| crystal | space group | method | result |
|---|---|---|---|
| monoclinic C2H8CoMoN2O4 | No. 14 | r2SCAN+rVV10 | mean Bader atomic volume of nitrogen 12.2 Å3; mean Bader atomic volume of hydrogen 4.8 Å3; mean Bader atomic volume of cobalt 9.1 Å3; mean Bader atomic volume of molybdenum 11.2 Å3; mean Bader atomic volume of carbon 7.5 Å3; mean Bader atomic volume of oxygen 16.3 Å3 |
| EuAg4Sb2 | R-3m | r2SCAN | V_zz(Eu) -0.85 ×10²¹ V/m²; EFG asymmetry parameter η at the Eu site 0.00; magnitude of C_Q(Eu) 18.6 MHz; highest nuclear quadrupole resonance frequency of europium 5.58 MHz; V_zz(Sb) 4.39 ×10²¹ V/m²; EFG asymmetry parameter η at the Sb site 0.00 |
| β1-Cu3Al | - | r2SCAN | unscreened free-electron (Drude) plasma energy 9.29 eV; energy of the lowest-lying plasmon 2.46 eV; energy width of the transparent range above the plasmon 0.01 eV; plasmonic quality factor −ε_1/ε_2 at 633 nm 10; absorptance averaged over the solar spectrum in the opaque limit 18 %; VLT (10 nm film) 76 % |
| monoclinic SrIr2P2 | No. 15 | r2SCAN | electronic density of states N(E_F) with SO coupling 0.25 per eV per atom |
| triclinic TlCu2MnCl8 | No. 2 | r2SCAN+U+rVV10 shifted to the HSE06 gap | n (λ = 589 nm, E at 26° to a) 1.94; real part of the refractive index at 589 nm with the electric field 28° off the b axis 2.30; RI at 589 nm (58° from the c axis) 2.49 |
| monoclinic Mn2FePt8 | No. 12 | r2SCAN | ρλ product along the least favorable axis 20.8 ×10⁻¹⁶ Ω m²; transport spin polarisation 27 % |
| tetragonal LaNi4Zn2 | No. 139 | r2SCAN | real part ε_1 of the complex permittivity for 633 nm light -7.4; imaginary dielectric function ε_2(633 nm) 21 |
| orthorhombic Fe6OF11 | No. 38 | r2SCAN+U | stiffness coefficient c11 183 GPa; stiffness coefficient c12 98.2 GPa; stiffness coefficient c13 96.2 GPa; stiffness coefficient c22 197 GPa; stiffness coefficient c23 31.8 GPa; stiffness coefficient c33 212 GPa |